DFT results

tetragonal Sc5SiTe4 (001) (I4/m, no. 87) / RPBE / DFT (RPBE) adsorption energy for H* 0.15 eV
B20 MnSi (100) / RPBE / DFT (RPBE) adsorption energy for H* -0.11 eV / DFT (RPBE) adsorption energy for Cl* -1.01 eV / ΔE_H* − ΔE_Cl* (RPBE) 0.90 eV